{"compound": "orthorhombic Hf0.5Zr0.5O2(100) slab supported on non-crystalline SiO2", "system": "O atom (bonded to 2 Hf at 2.12 to 2.19 Å and 2 Zr at 2.14 to 2.29 Å; 2.4 Å from the defect's centre; 5.1 Å into the orthorhombic Hf0.5Zr0.5O2 from the interface) at an O vacancy (charge 0; 5.9 Å into the orthorhombic Hf0.5Zr0.5O2 from the interface) in a stack", "method": "HSE06 ΔSCF", "remark": "atoms' shifts narrowly missed their lab check; one small model of the interface; the alloy is an ordered stand-in", "core-level O 1s binding-energy shift (relative to the mean line inside the orthorhombic Hf0.5Zr0.5O2 without the defect) [eV]": 0.27}
{"compound": "TaSi2", "space_group": "P6222", "system": "P trapped at a vacancy of Ta, P next to 7 Si and 2 Ta", "method": "RPBE on rescaled r2SCAN geometries", "remark": "not checked against measurements", "binding energy of interstitial P to the vacancy (positive if they attract, without zero-point energy) [eV]": 2.95, "binding energy of interstitial P to the vacancy (positive if they attract, with zero-point energy from r2SCAN) [eV]": 2.97}
{"compound": "adsorbed Si3H8 → adsorbed SiH3SiH2SiH2 + adsorbed H on Co/Si-terminated CoSi(100) bearing 1.3 iPr-amd ligands per nm²", "system": "1.56 nm² cell, iPr-amd: N,N'-diisopropylacetamidinate", "method": "harmonic transition-state theory on rev-vdW-DF2", "remark": "this method missed its lab check on clean surfaces' barriers; no saddle, as the path falls straight to the products", "log10 of the backward rate constant in s⁻¹ (300 °C, per site at unit coverages)": 11.4, "log10 of the reaction probability per collision from the gas (300 °C, if the layer doesn't block it)": 0.0}
{"compound": "the aqueous oxidation of the Ge-H bond of Ge(GeH3)3-H (a cluster model of germanium) by H2O2 with F⁻", "system": "3 further explicit waters, etchant at 1 mol/L, its parts already together, one-step oxidation", "method": "ωB97M-V/C-PCM//B3LYP-D4", "remark": "this method missed its lab check; the change with temperature is unreliable; B3LYP-D4 and ωB97M-V disagree, so the saddle may be misplaced; probably too high, as this functional overestimates saddles with a long O-O bond; ωB97M-V's barriers for Ge and SiGe are far above those from measured etch rates", "log10 of the Eyring rate per bond in s⁻¹ (80 °C, 1 mol/L of preassociated etchant)": -12.9}